Calculated properties

[HSE06] GaAs, vacancy-assisted diffusion of substitutional Fe on Ga sites, path: the lowest for long-range travel, charge -3 (remark: the same calculation in r2SCAN missed its lab check): lowest eigenvalue of the saddle-point elastic dipole tensor relative to the orientation-averaged ground state (positive for lattice expansion) = -4.3 eV, middle eigenvalue of ΔP = P_saddle − ⟨P_ground state⟩, with ⟨ ⟩ the average over orientations (positive for lattice expansion) = -2.1 eV, max. principal value of the migration dipole tensor, transition state minus orientational average of the ground state (> 0 for expansion) = 4.1 eV
[B3LYP-D4/C-PCM] first-formed intermediate of Si-Si bond scission in SiF3-SiH2F (cluster model of silicon) by HF2⁻ in aqueous solution, 3 further explicit waters, etchant at 1 mol/L, associative path; at this point: adduct: Si–Si distance to the leaving group = 2.340 Å, Si-O bond length (entering group) = 1.670 Å, angle between the newly bound group and the leaving group at the reaction center = 123 °
[rev-vdW-DF2] SnSSe/SnSe2 heterobilayer (SnSSe on top, ordered S-Sn-Se from the bottom) under interlayer sliding from AbC AcB to AbC BaC stacking, stacking listed bottom to top, anions in uppercase, layers strained to a common in-plane lattice constant (remark: not checked against measurements; sensitive to the choice of valence shells): interlayer binding energy density in AbC BaC stacking = 18.21 meV/Å^2, sliding energy barrier per unit cell out of AbC BaC stacking = 26.83 meV per unit cell, energy barrier per unit area for interlayer sliding away from AbC BaC stacking = 2.150 meV/Å^2, sliding energy barrier per unit cell out of AbC AcB stacking = 20.52 meV per unit cell, maximum lateral shear stress between the layers, starting from AbC BaC stacking = 493 MPa
[transition-state theory on PBEsol] Co/V(110), single adatom at a close-packed step (remark: the same calculation in r2SCAN+rVV10 missed its lab check on barriers; the adatom is metastable, as it's lower once it enters or rearranges the surface; functionals disagree on its spin): single-path hop rate of a step-attached adatom along the step foot at 25 °C = 5e+06 s⁻¹, single-path hop rate of a step-attached adatom along the step foot at 100 °C = 7e+07 s⁻¹, single-path hop rate of a step-attached adatom along the step foot at 250 °C = 1.4e+09 s⁻¹, single-path hop rate of a step-attached adatom along the step foot at 400 °C = 7.7e+09 s⁻¹
[B3LYP-D4/C-PCM] fourth transition state in the aqueous cleavage of the Si-O bond of SiF3-OSi(OH)F2 (a cluster model of SiO2) by water (helped by H3PO4), 3 further explicit waters, etchant at 1 mol/L, associative path; at this point: Si-O breaks: Si(central)–O(leaving) bond length = 2.178 Å, magnitude of the imaginary vibrational frequency = 124 cm-1
[r²SCAN+rVV10] short-circuited Pt/o-Hf0.5Zr0.5O2/Pt heterostructure (polar Pca2_1 phase, all layers (111)-oriented), 6 cation planes thick, ordered alloy, fcc Pt strained to fit the film, abrupt single-domain model, polarization counted from cubic fluorite, with Y in place of all the outermost cations and 1/2 O removed for each outermost cation at its top interface, polarized away from the top interface, at the interface that the polarization points away from (remark: not checked against measurements; the film reconstructed here): 2D density of O(film)···Pt(electrode) close contacts = 6.6 per nm², minimum distance between O in the film and Pt in the electrode = 2.01 Å, average O(film)–Pt(electrode) contact distance = 2.09 Å, 2D density of Y(film)···Pt(electrode) close contacts = 35.3 per nm², minimum distance between Y in the film and Pt in the electrode = 3.04 Å, average Y(film)–Pt(electrode) contact distance = 3.52 Å
[rev-vdW-DF2] 4H-SiC(0001) with one OH on every top-layer Si atom, ordered monolayer of the aminosilane C14H16F17NSi (O-H* + R-SiMe2(NMe2) → O-SiMe2R* + HNMe2, R = 1H,1H,2H,2H-perfluorodecyl), 2.04 molecules/nm², 1 per cell (remark: not checked against measurements; on the hexagonally stacked one of this polytype's two terraces; the reference surface relaxed to a lower form): energy change per molecule on reaction of the gas with the uncoated surface (negative if energy is released) = -0.91 eV, reaction energy per unit area relative to the uncoated surface and gas-phase molecules (negative = favorable) = -1.9 eV/nm²
[HSE06 on r²SCAN geometries] amorphous oxide of Ga and Zn in the atomic ratio 5:1, Ga atom (bonded to 4 O; 2.98 Å from the defect) at interstitial H (charge -1; as H on metal; nearest metals Ga at 1.7 Å, Ga at 1.8 Å, Ga at 2.8 Å, Ga at 3.0 Å and Ga at 3.6 Å) (remark: such values missed their lab check; a learned potential made the glass; usually not the lowest form at this charge; includes a lasting rearrangement of the glass): C_Q(⁷¹Ga) = -13.5 MHz
[optB86b-vdW] 5-layer stack of H-MoTe2 in AbA BcB CaC AbA CaC stacking, stacking order: bottom → top, anions: uppercase (remark: not checked against measurements): theoretical bandgap energy = 0.80 eV
[DD-PBE0 on HSE06 geometries] monoclinic HfO2, W–Sc defect pair (W_{Hf}–Sc_{Hf}), charge +2, spin 1/2, about C1 symmetry, nucleus: O with 3 Hf at 2.04 to 2.18 Å, 2.74 Å from the atom with the most spin (remark: the sign means little, as η is near 1): oxygen-17 quadrupole coupling constant (QCC) = -1.43 MHz
[r²SCAN+rVV10] Hf0.5Zr0.5O2:Er (Pca2₁, 6.25% cation-site substitution, 1.56% of O sites vacant for charge balance), biaxially strained (0%) (111) film, single Hf15Zr15Er2O63 SQS, coherent polarization reversal by exchange of the polar and nonpolar spacer layers: mean displacement of the anion sublattice relative to the cation sublattice = 0.535 Å, average dynamical charge per anion along the switching path = -1.96 e
[PBEsol ΔSCF on r²SCAN+rVV10 geometries] clean (010) surface of β-Ga2O3, O atom (bonded to H and C; donating an H bond to O) of intact adsorbed HCOOH, θ = 0.73 nm⁻² (remark: not checked against measurements; the surface is metastable, as it has a lower form; at best metastable, as a reacted form is lower; a bond of the surface opens): XPS chemical shift of O 1s vs. O bonded to H and C in the free HCOOH molecule = -2.95 eV